Calculated properties

crystal	space group	method	calculated energy band gap [eV]
AlCuNa2As2	#72	an optimally tuned hybrid with spin-orbit coupling	1.60